Calculated properties

* tetragonal niobium phosphide (110) (space group I41md, tetragonal), 8.2 Å thin film: PET-OMAD-S+D3(BJ) (machine-learned potential) surface energy 3.25 J/m2
* rutile vanadium dioxide: DFT (PBEsol) density of states within about 0.2 eV of the Fermi level 0.506 states/eV per atom, spin polarisation near the Fermi level 83.20 %, largest spin moment on one atom 0.802 μB
* monoclinic Cd4SSeTe2 (010) (space group Cm, monoclinic), 6.6 Å thin film: DFT (PBEsol) surface energy 0.30 J/m2
* monoclinic TaTi2HfSi8 (space group Pm, monoclinic), Pb replacing Ti (site 2 of 2), site fraction 1/4: DFT (PBEsol) substitution energy 5.75 eV